- adsorbate-free Al(111) surface, ordered monolayer of the phosphonic acid C6H2F5O3P (R-PO(OH)2 → RPO3H* + ½ H2, R = pentafluorophenyl), 3.63 × 10¹⁴ molecules/cm², 2 per cell: rev-vdW-DF2 mean molecule–substrate bond count 2 per molecule, mean d(O_mol–Al_surf) 1.94 Å
- clean (101) facet of anatase-phase TiO$_{2}$, ordered monolayer of the carboxylic acid C8H8O2 (R-COOH → RCOO* + H*, R = benzyl, H* on a surface anion), 5.17 × 10¹⁴ molecules/cm², 2 per cell: rev-vdW-DF2 mean molecule–substrate bond count 1 per molecule, mean d(O_mol–Ti_surf) 1.94 Å
- adsorbate-free Rh(111) surface, ordered monolayer of the phosphonic acid C12H11O3P (R-PO(OH)2 → RPO3H* + ½ H2, R = biphenyl-4-yl), 3.22 × 10¹⁴ molecules/cm², 1 per cell: rev-vdW-DF2 mean molecule–substrate bond count 2 per molecule, mean d(O_mol–Rh_surf) 2.12 Å
- bare NiAl(110), ordered monolayer of the carboxylic acid C8H8O2 (R-COOH → RCOO* + ½ H2, R = benzyl), 4.33 molecules per nm², 2 per cell: rev-vdW-DF2 mean molecule–substrate bond count 2 per molecule, mean d(O_mol–Al_surf) 1.90 Å
- hydroxylated alpha-Al$_{2}$O$_{3}$(1$\bar{1}$02), 4.1 terminal OH nm⁻² and 4.1 bridging OH nm⁻², ordered monolayer of the aminosilane C10H17NSi (O-H* + R-SiMe2(NMe2) → O-SiMe2R* + HNMe2, R = phenyl), 2.05 × 10¹⁴ molecules/cm², 1 per cell: rev-vdW-DF2 mean molecule–substrate bond count 1 per molecule, bond length between the molecule's anchoring Si atom and the substrate O 1.65 Å
- adsorbate-free Mo(110) surface, ordered monolayer of C6H6O (R-OH → RO* + ½ H2, R = phenyl), 4.77 × 10¹⁴ molecules/cm², 2 per cell: rev-vdW-DF2 mean molecule–substrate bond count 3 per molecule, mean d(O_mol–Mo_surf) 2.23 Å
- bare w-ZnO(10$\bar{1}$0), ordered monolayer of the amine C6H7N (R-NH2 → RNH2*, R = phenyl), 2.39 × 10¹⁴ molecules/cm², 2 per cell: rev-vdW-DF2 mean molecule–substrate bond count 1 per molecule, mean d(N_mol–Zn_surf) 2.12 Å
- hydroxylated rutile SnO2(110), with 4.7 terminal OH and 4.7 bridging OH per nm², ordered monolayer of the silanetriol C6H8O3Si (O-H* + R-Si(OH)3 → O-Si(OH)2R* + H2O, R = phenyl), 3.11 × 10¹⁴ molecules/cm², 2 per cell: rev-vdW-DF2 (remark: sensitive to the slab's thickness; the silanes aren't cross-linked; includes a rearrangement of the surface) mean molecule–substrate bond count 1 per molecule, mean d(Si_mol–O_surf) 1.68 Å
- bare Ir(111), ordered monolayer of the carboxylic acid C7HF5O2 (R-COOH → RCOO* + ½ H2, R = pentafluorophenyl), 3.14 molecules per nm², 2 per cell: rev-vdW-DF2 mean molecule–substrate bond count 2 per molecule, mean d(O_mol–Ir_surf) 2.10 Å
- bare (100)-oriented TiN surface, ordered monolayer of the carboxylic acid C7HF5O2 (R-COOH → RCOO* + ½ H2, R = pentafluorophenyl), 3.2 × 10¹⁴ molecules/cm², 2 per cell: rev-vdW-DF2 mean molecule–substrate bond count 2.5 per molecule, mean d(O_mol–Ti_surf) 2.10 Å, bond length between the molecule's anchoring F atom and the substrate Ti 2.37 Å
- adsorbate-free Cu(110) surface, ordered monolayer of the amine C6H7N (R-NH2 → RNH2*, R = phenyl), 3.72 × 10¹⁴ molecules/cm², 1 per cell: rev-vdW-DF2 mean molecule–substrate bond count 1 per molecule, bond length between the molecule's anchoring N atom and the substrate Cu 2.13 Å
- bare (10$\bar{1}$0)-oriented AlN surface, ordered monolayer of the phosphonic acid C12H11O3P (R-PO(OH)2 → RPO3H* + H*, R = biphenyl-4-yl, H* on a surface anion), 3.24 × 10¹⁴ molecules/cm², 1 per cell: rev-vdW-DF2 (remark: protons moved, so the layer isn't quite the equation's product) mean molecule–substrate bond count 2 per molecule, mean d(O_mol–Al_surf) 1.75 Å
- adsorbate-free Ni(111) surface, ordered monolayer of the thiol C12H10S (R-SH → RS* + ½ H2, R = biphenyl-4-yl), 4.81 × 10¹⁴ molecules/cm², 2 per cell: rev-vdW-DF2 mean molecule–substrate bond count 3 per molecule, mean d(S_mol–Ni_surf) 2.17 Å
- bare ZrN(100), ordered monolayer of the amine C6H7N (R-NH2 → RNH2*, R = phenyl), 4.77 molecules per nm², 2 per cell: rev-vdW-DF2 mean molecule–substrate bond count 1 per molecule, mean d(N_mol–Zr_surf) 2.54 Å